{"compound": "Ba₂N", "space_group": "#166", "system": "(11-20) facet, 3.9 Å film", "method": "DFT (r2SCAN)", "remark": "doubtful: it includes the strain energy of another functional's geometry", "γ_surf [J/m²]": 0.21}
{"compound": "zinc-blende CdO", "system": "(110) facet, 7.1 Å film", "method": "DFT (r2SCAN)", "remark": "doubtful: it includes the strain energy of another functional's geometry", "γ_surf [J/m²]": 0.95, "observed": "CdO (Fm-3m): mean surface energy = 0.5 J/m² (rough surface enthalpy from heat of dissolution of powder, heat of solution calorimetry)"}
{"compound": "NiZr₂", "space_group": "#140", "system": "(101) facet, 6.0 Å film", "method": "EAM (force field)", "γ_surf [J/m²]": 1.90}
{"compound": "rutile O₂V", "space_group": "#136", "system": "(001) facet, 7.0 Å film", "method": "PET-OMat-S (machine-learned potential)", "γ_surf [J/m²]": 1.52}
{"compound": "CuPtSn₂", "space_group": "#164", "system": "(10-10) facet, 14.2 Å film", "method": "DFT (PBE)", "remark": "doubtful: it includes the strain energy of another functional's geometry", "γ_surf [J/m²]": 0.81}
{"compound": "GeMg2Se3", "space_group": "P-3m1", "system": "(11-20) surface, 5.9 Å film", "method": "rev-vdW-DF2", "remark": "doubtful: it includes the strain energy of another functional's geometry", "γ_surf [J/m²]": 0.88}
{"compound": "TaZrCu", "space_group": "I4mm", "system": "(100) surface, 4.3 Å film", "method": "PET-MAD-S 1.6 (machine-learned potential)", "γ_surf [J/m²]": 2.14}
{"compound": "Ge₂Si₄W₃", "space_group": "#42", "system": "(100) facet, 9.2 Å film", "method": "optB86b-vdW", "remark": "doubtful: it includes the strain energy of another functional's geometry", "γ_surf [J/m²]": 2.36}
{"compound": "TaNbC2", "space_group": "P4/mmm", "system": "(110) surface, 4.4 Å film", "method": "DFT-LDA", "remark": "doubtful: it includes the strain energy of another functional's geometry", "γ_surf [J/m²]": 2.19}
{"compound": "β-cristobalite O₂Si", "space_group": "#122", "system": "(110) facet, 7.1 Å film", "method": "DFT (PBE)", "remark": "doubtful: it includes the strain energy of another functional's geometry", "γ_surf [J/m²]": 1.88, "observed": "O2Si (amorphous): mean surface energy = 0.259 J/m² (296 K, heat of solution)"}
{"compound": "α-rhombohedral B", "system": "(0001) facet, 8.3 Å film", "method": "TPSS", "remark": "doubtful: it includes the strain energy of another functional's geometry", "γ_surf [J/m²]": 3.58}
{"compound": "AuORb", "space_group": "#139", "system": "(110) facet, 20.9 Å film", "method": "DFT-LDA", "remark": "doubtful: it includes the strain energy of another functional's geometry", "γ_surf [J/m²]": 0.35}